Relaxed structures from a DFT study of the gas-phase protolysis Ru(CH2CHCH2)2(cod) + HI → Ru(CH2CHCH2)(cod)I + CH3CHCH2; cod: 1,5-cyclooctadiene

They can include metastable forms and fragments. Learned potentials proposed many of the starting structures.

A free molecule (11 C, 17 H, 1 I and 1 Ru atoms, singlet), relaxed in ωB97X-D3(BJ):
30
pbc="F F F"
Ru -0.407 -0.413 0.924
C -1.798 -2.037 1.655
H -1.464 -3.076 1.685
H -2.032 -1.592 2.629
C -2.293 -1.478 0.483
H -2.3 -2.076 -0.433
C -2.435 -0.056 0.416
H -2.756 0.403 -0.522
H -2.804 0.462 1.316
C -0.178 -0.487 -1.187
H -0.983 -1.081 -1.626
C 0.851 -1.219 -0.54
H 0.761 -2.312 -0.524
C 2.272 -0.697 -0.44
H 2.829 -1.359 0.236
H 2.754 -0.774 -1.432
C 2.335 0.747 0.095
H 3.244 0.863 0.703
H 2.429 1.471 -0.73
C 1.133 1.108 0.959
H 1.367 1.297 2.008
C -0.068 1.668 0.486
H -0.65 2.25 1.213
C -0.328 2.02 -0.964
H -1.396 2.261 -1.079
H 0.226 2.937 -1.236
C 0.04 0.853 -1.885
H 1.084 0.929 -2.223
H -0.573 0.884 -2.799
I 1.141 -1.495 2.81

The products' complex (14 C, 23 H, 1 I and 1 Ru atoms, singlet), relaxed in ωB97X-D3(BJ):
39
pbc="F F F"
Ru -0.526 0.037 0.319
C -1.306 -1.774 1.256
H -0.844 -2.677 0.854
H -1.385 -1.752 2.347
C -2.356 -1.133 0.535
H -3.129 -0.597 1.091
C -2.231 -0.888 -0.839
H -3 -0.28 -1.318
H -1.748 -1.601 -1.509
C -0.303 2.287 -0.465
H 0.633 2.306 -1.013
H -0.37 2.926 0.417
C -1.454 1.831 -1.06
H -1.37 1.388 -2.057
C -2.83 2.307 -0.671
H -3.57 1.496 -0.605
H -3.178 3.005 -1.452
C 1.447 0.794 1.034
H 1.258 1.738 1.551
C 1.119 -0.358 1.753
H 0.695 -0.202 2.748
C 1.76 -1.71 1.543
H 2.784 -1.696 1.961
H 1.202 -2.449 2.137
C 1.775 -2.133 0.071
H 2.725 -1.844 -0.407
H 1.731 -3.23 -0.002
C 0.62 -1.538 -0.722
H -0.093 -2.278 -1.089
C 0.73 -0.348 -1.443
H 0.101 -0.236 -2.333
C 2.027 0.44 -1.458
H 2.794 -0.157 -1.984
H 1.896 1.338 -2.079
C 2.523 0.828 -0.049
H 3.352 0.17 0.257
H 2.953 1.841 -0.081
I -1.614 1.319 2.47
H -2.817 2.831 0.291

An intermediate (14 C, 23 H, 1 I and 1 Ru atoms, singlet), relaxed in ωB97X-D3(BJ):
39
pbc="F F F"
Ru -0.6 0.194 -0.222
C -2.008 -1.729 0.037
H -1.547 -2.626 -0.394
H -2.773 -1.963 0.791
C -2.406 -0.685 -0.929
H -3.305 -0.108 -0.699
C -1.653 -0.41 -2.069
H -1.972 0.4 -2.731
H -1.043 -1.183 -2.541
C -0.477 2.249 -0.903
H -0.458 2.418 -1.985
H 0.29 2.804 -0.361
C -1.757 2.028 -0.314
H -2.62 1.943 -0.983
C -1.88 1.548 0.998
H -1.228 1.884 1.805
H -2.835 1.148 1.35
C 1.116 1.016 1.147
H 0.72 1.968 1.505
C 0.614 -0.121 1.735
H -0.189 -0.033 2.483
C 1.234 -1.493 1.662
H 2.049 -1.545 2.406
H 0.472 -2.209 2.008
C 1.749 -1.874 0.264
H 2.801 -1.577 0.138
H 1.737 -2.97 0.169
C 0.927 -1.285 -0.876
H 0.386 -2.026 -1.472
C 1.2 -0.065 -1.499
H 0.864 0.058 -2.532
C 2.322 0.869 -1.105
H 3.271 0.477 -1.514
H 2.154 1.833 -1.607
C 2.443 1.088 0.411
H 3.133 0.355 0.854
H 2.896 2.073 0.599
I -2.394 -1.163 3.573
H -1.233 -1.288 0.805
